First-principles data

LaNi4B (space group P6/mmm), (11-22) surface, no spin | r2SCAN | work function φ: 3.50 eV
BiCuS (space group Pnma) | r2SCAN | bulk modulus K: 51 GPa